Calculated properties

cubic IrPSe [P2_13] by DD-r2SCANH with spin-orbit coupling => difference between the lowest direct and fundamental band gaps (E_dir − Eg) in DD-r2SCANH 0.55 eV